{"formula": "amorphous In-Ga-Zn-O (In:Ga:Zn = 2:1:2)", "case": "O atom (bonded to 1 In and 3 Zn; 2.50 Å from the defect) at an O vacancy (charge +2; the missing O was bonded to 2 In and 1 Zn; nearest metals In at 2.1 Å, In at 2.4 Å, Zn at 2.7 Å, Ga at 3.1 Å and Zn at 3.4 Å)", "xc": "r²SCAN", "remark": "such values missed their lab check; a learned potential made the glass", "¹⁷O C_Q [MHz]": 3.12, "quadrupole asymmetry parameter η": 0.38}
{"formula": "a-Al2O3 with an OH site density of 7.2 sites/nm²", "case": "reaction C2H3O2* + H2 → AcOH + H* at a full inhibitor layer of acetic acid (bound by AcOH + OH* → C2H3O2* + H2O; 5.4 per nm²), simulation cell cross-section 1.11 nm²", "xc": "rev-vdW-DF2//r²SCAN+rVV10", "remark": "r2SCAN+rVV10 missed its lab check on layers' densities and losses; one patch of a glass that a learned potential made; the reference surface relaxed to a lower form; the slab has a lower form", "activation energy Ea referenced to the adsorbed state [eV]": 1.35, "apparent activation energy relative to the separated reactants [eV]": 1.26, "ΔE_rxn (separated reactants → adsorbed products) [eV]": 1.21, "E(separated products) − E(separated reactants) [eV]": 1.73, "E_des of the gaseous product [eV]": 0.52}
{"formula": "bare Ru(0001)", "case": "reaction RuO4 → RuO3* + O* at a full inhibitor layer of butanal (bound by butanal → C4H7O* + ½ H2; 3.8 per nm²), 1.57 nm² cell, gas at 10 Pa", "xc": "transition-state theory on optB88-vdW//r²SCAN+rVV10", "remark": "not checked against measurements; from a constrained structure, not a true saddle; the adsorbed precursor is ionized, so this holds only at about one per cell; the inhibitors move aside, over an unknown barrier; the rate leaves out the wait in a deeper state, so may be far too fast; the top may be a constrained point on the way into the layer; with estimated vibrations", "log10 of the site-normalised net rate (s⁻¹) at 150 °C, parallel reactions not considered": 3.9, "log10 of the site-normalised net rate (s⁻¹) at 250 °C, parallel reactions not considered": 3.8, "log10 of the site-normalised net rate (s⁻¹) at 350 °C, parallel reactions not considered": 3.4}
{"formula": "amorphous In-Ga-Zn-O (In:Ga:Zn = 2:1:1)", "case": "Zn atom (bonded to 4 O; to 5 O without the defect; 2.29 Å from the defect) at an O vacancy holding one H (charge -1; as H on metal; the missing O was bonded to 1 In, 1 Ga and 2 Zn; nearest metals In at 1.8 Å, Zn at 2.0 Å, Zn at 2.3 Å, Ga at 2.7 Å and Ga at 3.5 Å)", "xc": "HSE06 on r²SCAN geometries", "remark": "such values missed their lab check; a learned potential made the glass; it may ionize in a larger cell; metals trap two of the electrons, and in HSE06 such forms are almost never as stable as charge +1", "⁶⁷Zn C_Q [MHz]": -23.8}
{"formula": "gallium aluminum nitride GaAl7N8", "sg": "Cm", "case": "point defect La_Al, ordered-alloy cell, site 2a, N coordination number 4, mean interatomic distance to these N atoms 1.90 Å", "xc": "r²SCAN", "Bader charge of the La atom in charge state 0 [e]": 1.81}
{"formula": "the gas-phase dissociation SiOCl2 → SiCl2 + O", "xc": "PBE0-D3(BJ)//ωB97X-D3(BJ)", "remark": "not checked against measurements", "0 K bond dissociation energy [eV]": 5.33}
{"formula": "Pd ad-cluster of 3 atoms on Co(0001)", "case": "best structure from the search, no reaction with the substrate", "xc": "RPBE", "remark": "the same calculation in r2SCAN+rVV10 missed its lab check; this method wrongly makes the bulk metal magnetic", "E/atom above the bulk metal [eV]": 0.08}
{"formula": "the gas-phase ligand exchange WCl6 + Al(C2H5)3 → W(C2H5)Cl5 + Al(C2H5)2Cl", "xc": "ωB97X-D3(BJ)", "entropy of activation at 298 K and 1 bar (singlet pathway, from separated reactants) [J/(mol K)]": -204.9, "ΔZPVE from the separated reactants to the singlet TS [kJ/mol]": 9.9}
{"formula": "C2H2 adsorbed on the Al/Rh-terminated RhAl(110) surface", "xc": "rev-vdW-DF2", "minimum adsorbate–surface C–Rh distance [Å]": 2.11, "minimum adsorbate–surface C–Al distance [Å]": 2.24, "carbon–hydrogen bond length in the adsorbate [Å]": 1.10, "intra-adsorbate C–C bond length [Å]": 1.40}
{"formula": "O vacancy near the SiO2/Si(001) interface (model 2)", "case": "5.0 Å into the amorphous SiO2 from interface 1, total charge +1, reaction: Si-H-Si → Si-Si + H on a nearby anion", "xc": "HSE06 + transition-state theory with a kT/h prefactor", "remark": "one path at one site in one model; not checked against measurements", "log10 kf (kf in s⁻¹, ZPE-corrected) at 125 °C": -17.0, "log10 kf (kf in s⁻¹, ZPE-corrected) at 400 °C": -4.5}
{"formula": "Y+P co-substituted Hf0.5Zr0.5O2 with the tetragonal P42/nmc structure (cation-site fractions: 9.38% Y, 9.38% P)", "case": "zero pressure, one Hf13Zr13Y3P3O64 SQS", "xc": "LDA", "remark": "not checked against measurements", "calculated Eg (counting any defect levels) [eV]": 3.97}
{"formula": "reaction 5 Al(CH3)3(g) + TiF4(g) → TiAl(s) + 4 Al(CH3)2F(g) + 7 CH3(g)", "xc": "RPBE//rev-vdW-DF2", "remark": "this method missed its lab check, putting depositions too far uphill", "ZPE-uncorrected reaction energy (electronic energies only) [eV]": 11.12, "ΔG_rxn (200 °C, each gas at 1 bar) [eV]": 7.27, "ΔG_rxn (300 °C, each gas at 1 bar) [eV]": 6.58, "ΔG_rxn (400 °C, each gas at 1 bar) [eV]": 5.90}
{"formula": "Si", "sg": "Fd-3m", "case": "decohesion at a (111) layer of arsenic atoms substituting for silicon, 1.95 As atoms/nm² (1 per 4 primitive surface cells), charge-neutral supercell, cleaved between atomic layers 2.36 Å apart", "xc": "r²SCAN", "remark": "on a k-mesh that may miss the band edges", "calculated bandgap at a rigid opening displacement of 0.25 Å [eV]": 0.00, "calculated bandgap at a rigid opening displacement of 0.45 Å [eV]": 0.00, "calculated bandgap at a rigid opening displacement of 0.53 Å [eV]": 0.00, "calculated bandgap at a rigid opening displacement of 0.65 Å [eV]": 0.00, "calculated bandgap at a rigid opening displacement of 0.9 Å [eV]": 0.00, "calculated bandgap at a rigid opening displacement of 1.4 Å [eV]": 0.00}
{"formula": "gas-phase reaction GaCp3 + H2O → GaCp2(OH) + CpH", "xc": "ωB97M-V//PBE0-D3(BJ)", "remark": "not checked against measurements; the barrier from the reactants' complex may be much higher", "enthalpy of activation, ΔH‡, at T = 298 K for a single step, with separated reactants as the zero of enthalpy [kJ/mol]": 9.4, "activation Gibbs energy ΔG‡ at 298 K and 1 bar for a single step, with separated reactants as the zero of energy [kJ/mol]": 58, "activation Gibbs energy ΔG‡ at 500 K and 1 bar for a single step, with separated reactants as the zero of energy [kJ/mol]": 92, "activation Gibbs energy ΔG‡ at 700 K and 1 bar for a single step, with separated reactants as the zero of energy [kJ/mol]": 124}
{"formula": "P21/c Hf0.5Zr0.5O2 with 12.5% of the cations replaced by Sc and 12.5% by Ta", "case": "zero pressure, one Hf12Zr12Sc4Ta4O64 SQS", "xc": "LDA", "mean static dielectric constant at fixed strain": 19.2, "lowest principal low-frequency permittivity at constant strain, electronic plus ionic": 15.5, "intermediate principal static dielectric constant (strain-clamped)": 19.9, "highest principal component of the static clamped-strain permittivity": 22.0}
{"formula": "HCHO adsorbed on amorphous SiO2 with 4.1 OH per nm²", "case": "coverage 0.69 per nm², intact", "xc": "r²SCAN+rVV10", "remark": "one small patch, and a learned potential made the glass; the surface is metastable, as it has a lower form; at best metastable, as a reacted form is lower in r2SCAN+rVV10", "adsorbate charge state from Bader charge analysis (net charge, electron gain negative) [e]": 0.04, "adsorbate-induced shift of the vacuum level [eV]": 0.27}
{"formula": "indium gallium zinc oxide InGaZnO4", "sg": "P2/m", "case": "point defect N_O, ordered-cation cell, O site, neighbours 3 In + 1 Zn, d_avg = 2.12 Å, M = 1 μB (q = +4), M = 2 μB (q = +3), metastable at q = +3", "xc": "DD-r²SCAN", "remark": "it has rearranged away from the named sites; one charge is never the lowest (negative U); an unsure charge correction; such values missed their lab check", "vertical excitation energy from the defect level to the CBM, initial charge state +3 [eV]": 2.21, "vertical photoluminescence energy for hole capture at charge +3 [eV]": 1.87}
{"formula": "AlN(10-10) with NH2 on every surface Al and H on every surface N, one per atom", "case": "reaction N-AlMe(OiPr)* + H → N-Al(OiPr)* + CH4 (ligand's removal by a hydrogen atom; following N-H* + AlMe2(OiPr) → N-AlMe(OiPr)* + CH4; the grafted Al is bonded to one N and one NH2 of the surface), periodic surface cell, 0.93 nm²", "xc": "r²SCAN+rVV10", "Bader charge on the reacting Al atom in the transition state [e]": 2.46, "Bader charge on the reacting C atom in the transition state [e]": -0.49, "Bader charge on the reacting H atom in the transition state [e]": -0.22}
{"formula": "iridium silicide IrSi", "sg": "Pnma", "case": "randomly distributed substitutional Ir on Si sites, c = 6.0/100 per lattice site, or 12% relative to Si sites only, static ions, directional average", "xc": "PBEsol + Kubo-Greenwood", "remark": "not checked against measurements; part may come from the host's own distortion; a cell changed shape, which a film might not allow", "residual resistivity ρ0 [micro-ohm cm]": 215, "ratio of residual resistivity ρ0 to defect content [μΩ cm per % of sites]": 36}
{"formula": "HfO2 on SiO2/Si(110)", "case": "mean line of the regular O atoms inside the amorphous SiO2 on the channel's lower face in a stack", "xc": "PBEsol ΔSCF on HSE06 geometries", "remark": "one small model of the interface; includes this model's interface dipole", "EB(O 1s) relative to the Si VBM, calibrated with one experimental line [eV]": 532.25}
{"formula": "pristine W(110)", "case": "HfCl4 adsorbed on a full inhibitor layer of benzotriazole (bound by benzotriazole → C6H5N3*; 2.0 per nm²), less one molecule per cell,, 1.48 nm² surface unit cell, gas-phase pressure of 10 Pa", "xc": "transition-state theory on r²SCAN+rVV10", "remark": "not checked against measurements; with estimated vibrations", "log10 of the equilibrium site occupancy (fraction of sites) by the intact molecule at 250 °C, neglecting reactions": 0.0}
{"formula": "O atom elimination from RhOI2 upon gas-phase electron capture to leave the RhI2⁻ anion", "xc": "PBE0-D3(BJ)//ωB97X-D3(BJ)", "remark": "not checked against measurements", "thermochemical threshold at 0 K [eV]": 0.13}
{"formula": "gaseous IrI⁺", "case": "quartet, cation of: iridium monoiodide", "xc": "r²SCAN-D4//ωB97X-D3(BJ)", "remark": "the doublet is spin-contaminated, so the true gap may differ much; the ion may have a lower form", "E_elec(S = 1/2) − E_elec(S = 3/2) [eV]": 0.52}
{"formula": "SiO2/Si3N4 interface model 2", "case": "N atom (bonded to 3 Si at 1.62 to 1.75 Å; 1.6 Å from the defect's centre; 6.2 Å into the amorphous Si3N4 from the interface) at a Si dangling bond (backed by three N) (charge +1; 6.4 Å into the amorphous Si3N4 from the interface) in a stack", "xc": "r²SCAN ΔSCF on HSE06 geometries", "remark": "atoms' shifts narrowly missed their lab check; one small model of the interface", "ΔBE (N 1s, same atom, with defect minus without) [eV]": 1.17}
{"formula": "the reaction CuO(acac)* → Cu(acac)* + O* on Cu(111)", "case": "acac: acetylacetonate", "xc": "r²SCAN+rVV10//rev-vdW-DF2", "remark": "the same calculation in rev-vdW-DF2 missed its lab check; the saddle has no imaginary mode on a rigid slab", "ETS − EIS, with the adsorbed reactant as initial state [eV]": 0.59}
{"formula": "bare, unpassivated (001) surface of the C54 polymorph of TiSi2", "case": "surface Si atom (bonded to 2 Si and 4 Ti, and to Ru of the adsorbate; 0.1 Å above the adsorbate-free surface's top heavy atom) beside intact adsorbed RuCp2, θ = 0.64 nm⁻²", "xc": "r²SCAN ΔSCF on r²SCAN+rVV10 geometries", "remark": "its lab check passed, but had no case like this; the thin slab distorts; the surface is metastable, as it has a lower form; partly dissociated, with a bond stretched by over 18%", "EB(Si 2p3/2) (EF = 0, calibrated to one experimental line) [eV]": 99.24, "XPS chemical shift of Si 2p3/2 from the substrate component [eV]": 0.27, "Si 2p3/2 CLS in the initial-state approximation, relative to the substrate peak [eV]": 0.30, "final-state relaxation term in BE(Si 2p3/2) − BE(substrate Si 2p3/2) [eV]": -0.03}
{"formula": "bare TiN(100) surface", "case": "tetrakis(dimethylamido)hafnium adsorbed on a full inhibitor layer of butylphosphonic acid (bound by BuPO3H2 → PC4H10O3* + ½ H2; 5.6 per nm²), less one molecule per cell,, simulation cell cross-section 1.78 nm²", "xc": "r²SCAN+rVV10", "nearest molecule-to-inhibitor H-H distance [Å]": 2.29, "vertical distance of the precursor's Hf above the undisturbed layer's highest heavy atom [Å]": 3.3, "Bader charge of the adsorbate [e]": 0.01}
{"formula": "splitting of chemisorbed or physisorbed CH2NCH into CH2N* + CH* on aluminum-terminated θ-CuAl2(001)", "xc": "rev-vdW-DF2", "length of the breaking C-N bond in the transition state [Å]": 2.06, "modulus of the imaginary harmonic frequency of the transition structure on a rigid slab [cm⁻¹]": 356, "total net Bader charge of the adsorbed species in the TS geometry [e]": -2.99, "zero-point energy contribution to the forward activation barrier [eV]": -0.11}
{"formula": "a-GaZnO (Ga:Zn = 1:1)", "case": "Ga atom (bonded to 5 O at 1.87 to 2.00 Å), defect-free quenched configuration #2", "xc": "r²SCAN", "remark": "such values missed their lab check; a learned potential made the glass", "⁷¹Ga quadrupolar coupling constant C_Q [MHz]": 18.6, "quadrupole asymmetry parameter η": 0.48}
{"formula": "cubic Y2O3", "sg": "Ia-3", "case": "v_O–v_O pair, charge +1, spin 1/2, about C2 symmetry, nucleus: Y with 5 O at 2.18 to 2.30 Å, 3.62 Å from the atom with the most spin, mean of 2 alike", "xc": "DD-PBE0 on HSE06 geometries", "remark": "hardly checked against measurements for such a metal; the orbital term is left out, and may be large; the isotropic part lacks core polarization", "⁸⁹Y Fermi contact coupling a_iso [MHz]": -27.2, "A_dip(⁸⁹Y) (A∥ = A_iso + 2A_dip) [MHz]": -4.62}
{"formula": "the gas-phase ligand exchange ZrF4 + AlI3 → ZrF3I + AlFI2", "xc": "ωB97X-D3(BJ)", "Zr–F interatomic distance for the bond that reacts in the first reactant [Å]": 1.90, "Zr–F Mayer bond order in the first reactant (reacting bond)": 0.92, "Hirshfeld atomic charge on zirconium in reactant 1 [e]": 1.06, "d(Al–I) of the reacting bond in the second reactant [Å]": 2.43, "Mayer bond order (MBO) of the reactive Al–I bond in the second reactant": 1.29, "q(Al) (Hirshfeld, second reactant) [e]": 0.35}
{"formula": "the first intermediate in the aqueous cleavage of the Si-O bond of Si(OH)F2-OSiH3 (a cluster model of SiO2) by water (helped by NH4⁺)", "case": "3 further explicit waters, etchant at 1 mol/L, associative path; at this point: adduct", "xc": "B3LYP-D4/C-PCM", "Si–O distance to the leaving group [Å]": 1.645}